Computed values

Al4In4PNAs6 (No. 121) by WC (remark: doubtful: it includes the strain energy of another functional's geometry) => ΔH_mix relative to In2Al2PAs3 (P-4m2) and In2Al2NAs3 (P-4m2) -6.878 meV per atom